formula & symmetry & case & method & remark & result \\
\hline
triclinic O11 Sc2 Si4 & P$\bar{1}$ & +0.8% uniaxial deformation along [100] & r²SCAN+rVV10 & doubtful & hole mass (harmonic mean over directions) 5.655 m_e \\
monoclinic As4 La3 P2 Y3 & C2 & -1.5% uniaxial deformation along [010] & r²SCAN & - & density of states within about 0.4 eV of the Fermi level 0.087 states/eV per atom; energy relative to the unstrained cell 2.171 meV/atom; uniaxial stress, positive in tension -1.733 GPa \\
double perovskite Cs$_{2}$AgAuCl$_{6}$ & I4/mmm & uniaxial ε_[001] = +2.4%, ε$_{⊥}$ = 0 & optB88-vdW & - & mean electron effective mass 0.33 electron masses \\
rhombohedral Cd1 In2 O6 Si1 & R3 & +3% uniaxial deformation along [0001] & r²SCAN & - & lattice constant a 5.377 Å; lattice constant c 27.27 Å; density 6.802 g/cm³; mean distance to the nearest neighbour 1.917 Å; shortest distance from In to its first shell of neighbours 2.070 Å; longest distance from In to its first shell of neighbours 2.336 Å \\
TiCo2IrSi5 & P3m1 & -1% biaxial strain in the (0001) plane & r²SCAN & - & density of states within about 0.2 eV of the Fermi level 0.507 states/eV per atom; energy relative to the unstrained cell 2.379 meV/atom; mean in-plane stress, positive in tension -2.038 GPa \\
tetragonal O4 Sr2 Ta1 & I4/mmm & - & SCAN+rVV10 & - & density of states within about 0.2 eV of the Fermi level 0.344 states/eV per atom \\
rhombohedral Nb7 Ni6 & R$\bar{3}$m & - & r²SCAN & - & lattice constant a 4.901 Å; lattice constant c 26.79 Å; density 8.960 g/cm³; mean distance to the nearest neighbour 2.555 Å; shortest distance from Nb to its first shell of neighbours 2.545 Å; longest distance from Nb to its first shell of neighbours 3.145 Å \\
rhombohedral CoGeO$_{3}$ (cobalt metagermanate) & R32 & - & SevenNet-l3i5 (machine-learned potential) & - & lowest optical phonon at the zone centre (negative if imaginary) 102.4 cm⁻¹ \\